At the DFT-r2SCAN level, WNiRhPt3 (Cmcm) shows a volume of 14 Å^3/atom.
At the r2SCAN+rVV10 level, Ca6MnP5 (P63/mcm) shows a volume of 27 Å^3/atom.
At the DFT-r2SCAN level, SrMgCu2Zn2 (P-3m1) shows a volume of 19 Å^3/atom.
At the DFT-r2SCAN level, Y10Ge3Se7 (C2/m) shows a volume of 25 Å^3/atom.
At the r2SCAN+U+rVV10 level, K2MgVBr6 (P21/c) shows a volume of 28 Å^3/atom.
According to DFT-r2SCAN, SrHf2S4 (Cmcm) has a volume of 21 Å^3/atom.
According to DFT-r2SCAN, Tb3Ru4Si12 (Cmce) has a volume of 16 Å^3/atom.
According to DFT-r2SCAN, CaLaMg2Au4 (P4/mmm) has a volume of 22 Å^3/atom.